[HSE06] MgO in Fm-3m, Li on Mg's site next to a vacancy of O, charge 0, spin 1/2, about C4v symmetry, nucleus: O with 6 Mg at 2.09 to 2.13 Å, 3.67 Å from the atom with the most spin, mean of 4 alike: isotropic hyperfine parameter a for ¹⁷O = -15.3 MHz, A_dip(¹⁷O) (A∥ = A_iso + 2A_dip) = -2.83 MHz, eQV_zz/h at the ¹⁷O nucleus = -0.56 MHz, η_EFG = 0.79, net spin within the atom's Voronoi cell = 0.018 electrons, site-projected net spin of s character (PAW sphere) = 0.002 electrons
[r2SCAN] α-quartz SiO2 in P3221, N on O's site next to interstitial F, net spin 1 μB at charge -1 and 0 μB at charge -2 (remark: it has rearranged away from the named sites; the pair isn't bound at some charges): mass-weighted displacement ΔQ between charge states -1 and -2 = 13.30 amu^½ Å, maximum atomic displacement between charge states -1 and -2 = 2.30 Å
[r2SCAN] amorphous In-Ga-Zn-O (In:Ga:Zn = 2:3:1), In atom (bonded to 6 O; 3.74 Å from the defect) at an O vacancy (charge +2; the missing O was bonded to 2 In and 2 Ga; nearest metals Ga at 2.4 Å, In at 2.5 Å, Ga at 2.6 Å, In at 2.9 Å and In at 3.6 Å) (remark: such values missed their lab check, which had only other elements; a learned potential made the glass; the sign means little, as η is near 1): ¹¹⁵In quadrupolar coupling constant C_Q = 293 MHz, quadrupolar asymmetry = 0.96
[LAK + Landauer transport] Cu-for-Al substitution at the Σ7 [-111] (321) symmetrical tilt GB of RuAl (CsCl prototype), solute concentration per unit boundary area: 1.0 nm⁻² (remark: the same calculation in r2SCAN missed its lab check on pure metals' clean boundaries; may not be converged): solute-induced increase in specific grain boundary resistance = -0.060 fΩ m², area-normalized resistance = 1.12 fΩ m², ⟨R⟩, average electron reflection probability = 60.5 %, ballistic Landauer conductance per unit area = 0.5388 ×10¹⁵ S/m²
[r2SCAN on HSE06 geometries] alpha-Al2O3 in R-3c, Ga on Al's site next to Zn on Al's site, charge +1, spin 1, about C1 symmetry, nucleus: O with 3 Al at 1.88 to 1.98 Å and 1 Zn at 2.04 Å, 2.63 Å from the atom with the most spin (remark: HSE06, which gave the structure, may spread the hole too far; in a test radical the isotropic part was over 25% off the all-electron value): isotropic hyperfine parameter a for ¹⁷O = -17.0 MHz, A_dip(¹⁷O) (A∥ = A_iso + 2A_dip) = -17.0 MHz
[r2SCAN] 4H-silicon carbide, magnesium-titanium pair (Mg_Si–Ti_Si), both on k sites of Si, spin moment 1 μB in charge state -1 and 0 μB in charge state -2: mass-weighted displacement ΔQ between charge states -1 and -2 = 0.66 amu^½ Å, maximum atomic displacement between charge states -1 and -2 = 0.06 Å
[ωB97M-V/SMD//B3LYP-D4] initial intermediate of aqueous acid hydrolysis with H3O⁺ of the Si-O bond in Si(OSiH3)F2-OSiH3, a cluster model for SiO2, 6 further explicit waters, etchant at 1 mol/L, associative path; at this point: adduct: Si(central)–O(leaving) Wiberg index = 0.71, q_IAO(central Si) = 1.97 e, leaving-oxygen IAO charge = -1.02 e
[optB88-vdW//rev-vdW-DF2] SiHI2 adsorbed on Si-terminated tetragonal MoSi2(112) precovered with 3.6 (Cp) per nm², slab area 1.65 × 10⁻¹⁴ cm² per cell (remark: the same calculation in rev-vdW-DF2 missed its lab check on clean surfaces; the layer rearranges into a higher form than its reference, and a lower one may exist; an adsorbed state may be short-lived; the search may have missed a lower arrangement of the layer; the clean surface's cell may differ in width): adsorption energy difference from the bare surface (positive if weaker) = 1.24 eV
[r2SCAN+rVV10] amorphous Ga2O3, reaction Ga-O + H2 → Ga-H + H-O of one molecule with one Ga-O bond, lowest found in a search over such bonds (remark: this method missed its lab check on reaction energies; a learned potential made the glass; the search is unsure in glasses with a metal; reducing the cations instead may be far more favourable; the attacked bond doesn't fully break): energy of reaction from the separated gas molecule and glass, negative when energetically favored = -0.66 eV
[BEEF-vdW on rev-vdW-DF2 geometries] bare tetragonal SrTiO3(001), SrO-ended, ordered monolayer of the phosphonic acid C8H19O3P (R-PO(OH)2 → RPO3H* + H*, R = octyl, H* on a surface anion) (remark: not checked against measurements; a small difference, which magnifies errors; at one density or more, protons moved, so the layer isn't quite the equation's product; at one density or more, includes a rearrangement of the surface): ΔE per added molecule (2.20 → 3.30 molecules/nm², ΔE < 0 favorable) = -2.5 eV
[HSE06 on r2SCAN geometries] non-crystalline In-Ga oxide of metal composition In:Ga = 1:5, Ga atom (bonded to 5 O; 3.46 Å from the defect) at interstitial H (charge -1; as H on metal; nearest metals Ga at 1.5 Å, Ga at 2.7 Å, Ga at 2.8 Å, Ga at 2.9 Å and Ga at 3.1 Å) (remark: such values missed their lab check; a learned potential made the glass; usually not the lowest form at this charge): ⁷¹Ga QCC (C_Q) = -19.0 MHz
[HSE06] interstitial H in amorphous In-W oxide (In:W = 5:1), 165-atom sample no. 6 (remark: a learned potential made the glass; the activation energy is too high, to judge by measurements on In-Ga-Zn oxides): percolation threshold energy for long-range hopping above the most stable site, charge state +1 = 1.59 eV
[DD-PBE0 on HSE06 geometries] GaN (gallium nitride), interstitial rhodium, charge +2, spin 1/2, about Cs symmetry, nucleus: Ga with 4 N at 1.93 to 2.01 Å, 4.14 Å from the atom with the most spin, mean of 2 alike (remark: the isotropic part lacks core polarization): gallium-69 contact hyperfine constant = 30.1 MHz, ⁶⁹Ga anisotropic hyperfine parameter b (A∥ = a + 2b) = 1.88 MHz
[r2SCAN] Cl on a Si site at the Si-terminated NiSi2(111)/O-terminated α-quartz SiO2(0001) coincidence interface, area per solute 0.88 nm², supercell with 7:4 surface cells, rotation angle 19.1°, in-plane strains in SiO2 of 2.4% and 2.4% (remark: not checked against measurements; an idealized interface, with no sites tried inside the SiO2; the partner has distorted; the conductor would break within itself first; the bare oxygen-rich face may have a lower form): fracture-surface segregation energy of a substitutional solute relative to bulk NiSi2, solute on the NiSi2 side (negative if bound) = -4.99 eV
[LAK on r2SCAN geometries] non-crystalline In-Ga oxide of metal composition In:Ga = 2:1, In atom (bonded to 7 O; 3.62 Å from the defect) at interstitial H (charge -1; as H on metal; nearest metals In at 2.0 Å, In at 2.0 Å, Ga at 3.0 Å, Ga at 3.2 Å and In at 3.5 Å) (remark: such values missed their lab check, which had only other elements; a learned potential made the glass; usually not the lowest form at this charge; includes a lasting rearrangement of the glass): ¹¹⁵In quadrupolar coupling constant C_Q = 109 MHz
[PBEsol + Kubo-Greenwood] Ru (ruthenium) in P6_3/mmc, randomly distributed Mo_Ru substitutional defects, concentration of 12.0 per 100 host sites, no thermal vibrations, isotropic average: electrical resistivity in the T → 0 limit = 14.5 micro-ohm cm, specific residual resistivity of the defects ρ_0/c = 1.2 μΩ cm per % of sites